r2SCAN meta-GGA run on Sr-Ni compound Sr3Ni (P6_322) finished: average volume per atom = 41.1 Å³ per atom
mBEEF run on radium platinum bromide (RaPtBr6) (R-3m) finished: average volume per atom = 34.3 Å³ per atom
HSE06 hybrid DFT run on calcium zinc copper germanide (Ca2ZnCu11Ge4) (I4/mmm) finished: average volume per atom = 15.3 Å³ per atom
PET-OMAD-S (machine-learned potential) run on strontium scandium arsenide (SrScAs) (P4/nmm) (remark: doubtful: it relaxed to a cell whose proportions differ from the given one's by over 8%) finished: average volume per atom = 26.6 Å³ per atom
GAM run on niobium iridium silicide (NbIr3Si2) (P4/mmm) finished: average volume per atom = 13.8 Å³ per atom
SevenNet-0 (machine-learned potential) run on barium copper sulfur fluoride (P4/nmm) finished: average volume per atom = 19.5 Å³ per atom
PET-MAD-S 1.6 (machine-learned potential) run on Pb2Si7C (Cm) finished: average volume per atom = 21.6 Å³ per atom
r2SCAN meta-GGA run on MgHfO3 (R-3) finished: average volume per atom = 11.3 Å³ per atom